## β-Si3N4(10-10) surface, modified from bare by replacing 2 N with 3 O (6.0 nm⁻²), recoil ejection of SiO3 from the surface, single trajectory, E_recoil = 29.67 eV, whole-group kick of SiO3 (shared ligands counted) outward along the normal, 1 Si-O + 3 O-Si anchoring bonds, Si depth 2.42 Å below the highest atom, 1.32 nm² cell at 0 K
r²SCAN molecular dynamics results
θ of ejected SiO (from the normal, on clearing the surface): 59 degrees
lateral center-of-mass kinetic energy of SiO upon detachment from the surface: 1.56 eV
internal (rotational + vibrational) kinetic energy of the ejected SiO as it comes clear: 0.62 eV
slab KE as the SiO fragment clears the surface: 4.94 eV
maximum displacement magnitude among slab atoms when the SiO has just cleared the surface: 3.47 Å

## the aqueous cleavage of the Ti-N bond of Ti(OH)3-NHTi(OH)3 (a cluster model of the oxidised surface of a nitride of Ti) by OH⁻, 3 further explicit waters, etchant at 1 mol/L, hydrolysis
LC-ωPBE-D3(BJ)/SMD//B3LYP-D4 results
remark: this method missed its lab check; the metal has fewer neighbors than in many solids, so may react far more easily than its film; the metal may hold too few waters; ωB97M-V's barriers on metals are below measured ones; forms with a further bridge, which can be much lower, were left out
Gibbs free energy barrier at 25 °C (largest rise from the reactants or any preceding minimum): 21.1 kJ mol⁻¹
log10 k (Eyring, per bond, k in s⁻¹, 25 °C, 1 M etchant): 9.1

## aqueous-phase scission of the aluminum–nitrogen bond in AlCl2(H2O)-NHAl(OH)2(H2O) (a molecular model for AlN) by HF, microsolvated by 3 extra waters, 1 mol/L etchant, metal binds the entering ligand first
ωB97M-V/C-PCM//B3LYP-D4 results
remark: this method missed its lab check; the change with temperature is unreliable; the metal has fewer neighbors than in many solids, so may react far more easily than its film; the metal may hold too few waters; ωB97M-V's barriers on metals are below measured ones; forms with a further bridge, which can be much lower, were left out
log10 k (Eyring, per bond, k in s⁻¹, 80 °C, 1 M etchant): 4.3

## AlCl3F on the Al-terminated (110) surface of Al3Ta precovered with 8.6 F/nm², cell cross-section 1.4 nm^2
rev-vdW-DF2 results
remark: the surface itself rearranges; an adsorbed state may be short-lived
closest Cl(ads)–Al(surf) contact: 2.37 Å
closest F(ads)–Al(surf) contact: 1.83 Å
max. Al-Cl bond length (adsorbate): 2.26 Å
length of the Al–F bond in the adsorbed state: 1.79 Å